Computed values

* m-phase HfO2 (P21/c) containing lanthanum at 3.12% and vanadium at 3.12% of all cations, fully relaxed Hf30LaVO64 supercell, one special quasi-random structure: r²SCAN+rVV10 mean BEC of La 4.32 e, mean BEC of Hf 5.17 e, mean BEC of V 5.39 e, mean BEC of O -2.58 e